Ir(CO)3 adsorbed on Al/Ir-terminated IrAl(110) was studied in rev-vdW-DF2, where its minimum bond length from adsorbed-species iridium to surface aluminum equals 2.41 Å, its minimum Ir(ads)-Ir(surf) bond distance equals 2.82 Å, its minimum bond length from adsorbed-species carbon to surface iridium equals 2.06 Å, its longest Ir–C bond in the adsorbed species equals 2.07 Å and its longest C–O bond in the adsorbed species equals 1.18 Å.